First-principles data

We ran binary-encounter-Bethe (BEB) theory on Hartree-Fock orbitals with an ωB97M-V threshold on gaseous InCl(OtBu) (name: (tert-butoxo)chloroindium) (remark: not checked against measurements) and found that its 70 eV total electron ionisation (EI) cross-section is 18.5 Å², its 100 eV total electron ionisation (EI) cross-section is 18.2 Å², its 200 eV total electron ionisation (EI) cross-section is 14.8 Å², its 500 eV total electron ionisation (EI) cross-section is 8.89 Å² and its 1000 eV total electron ionisation (EI) cross-section is 5.46 Å². We ran binary-encounter-Bethe (BEB) theory on Hartree-Fock orbitals with an ωB97M-V threshold on gaseous Te(NCO)2 (name: bis(isocyanato)tellurium) (remark: not checked against measurements) and found that its 70 eV total electron ionisation (EI) cross-section is 11.9 Å², its 100 eV total electron ionisation (EI) cross-section is 11.9 Å², its 200 eV total electron ionisation (EI) cross-section is 9.79 Å², its 500 eV total electron ionisation (EI) cross-section is 5.94 Å² and its 1000 eV total electron ionisation (EI) cross-section is 3.65 Å². We ran binary-encounter-Bethe (BEB) theory on Hartree-Fock orbitals with an ωB97M-V threshold on gaseous RhOI (name: iodooxorhodium) (remark: not checked against measurements; its ionization threshold is unsure; Hartree-Fock's electronic state may differ from DFT's) and found that its 70 eV total electron ionisation (EI) cross-section is 11.1 Å², its 100 eV total electron ionisation (EI) cross-section is 10.6 Å², its 200 eV total electron ionisation (EI) cross-section is 8.45 Å², its 500 eV total electron ionisation (EI) cross-section is 5.02 Å² and its 1000 eV total electron ionisation (EI) cross-section is 3.06 Å². We ran binary-encounter-Bethe (BEB) theory on Hartree-Fock orbitals with an ωB97M-V threshold on gaseous Si(OMe)3(OPh) (name: trimethoxy(phenoxy)silane) (remark: not checked against measurements) and found that its 70 eV total electron ionisation (EI) cross-section is 27.6 Å², its 100 eV total electron ionisation (EI) cross-section is 27.6 Å², its 200 eV total electron ionisation (EI) cross-section is 22.6 Å², its 500 eV total electron ionisation (EI) cross-section is 13.6 Å² and its 1000 eV total electron ionisation (EI) cross-section is 8.34 Å². We ran binary-encounter-Bethe (BEB) theory on Hartree-Fock orbitals with an ωB97M-V threshold on gaseous GaMe2(OSiH3) (name: dimethyl(siloxo)gallium) (remark: not checked against measurements) and found that its 70 eV total electron ionisation (EI) cross-section is 13.9 Å², its 100 eV total electron ionisation (EI) cross-section is 13.6 Å², its 200 eV total electron ionisation (EI) cross-section is 11.0 Å², its 500 eV total electron ionisation (EI) cross-section is 6.62 Å² and its 1000 eV total electron ionisation (EI) cross-section is 4.10 Å². We ran binary-encounter-Bethe (BEB) theory on Hartree-Fock orbitals with an ωB97M-V threshold on gaseous MoF3(NH2) (name: amidotrifluoromolybdenum) (remark: not checked against measurements; Hartree-Fock's electronic state may differ from DFT's) and found that its 70 eV total electron ionisation (EI) cross-section is 8.41 Å², its 100 eV total electron ionisation (EI) cross-section is 8.92 Å², its 200 eV total electron ionisation (EI) cross-section is 8.04 Å², its 500 eV total electron ionisation (EI) cross-section is 5.23 Å² and its 1000 eV total electron ionisation (EI) cross-section is 3.31 Å². We ran binary-encounter-Bethe (BEB) theory on Hartree-Fock orbitals with an ωB97M-V threshold on gaseous AlCl(OH2) (name: aquachloroaluminium) (remark: not checked against measurements) and found that its 70 eV total electron ionisation (EI) cross-section is 9.06 Å², its 100 eV total electron ionisation (EI) cross-section is 8.52 Å², its 200 eV total electron ionisation (EI) cross-section is 6.49 Å², its 500 eV total electron ionisation (EI) cross-section is 3.70 Å² and its 1000 eV total electron ionisation (EI) cross-section is 2.22 Å². When gaseous Sn(OMe)3 (name: trimethoxotin) is calculated with binary-encounter-Bethe (BEB) theory on Hartree-Fock orbitals with an ωB97M-V threshold (remark: not checked against measurements), the 70 eV total electron ionisation (EI) cross-section is 15.9 Å², the 100 eV total electron ionisation (EI) cross-section is 15.9 Å², the 200 eV total electron ionisation (EI) cross-section is 13.0 Å², the 500 eV total electron ionisation (EI) cross-section is 7.84 Å² and the 1000 eV total electron ionisation (EI) cross-section is 4.79 Å².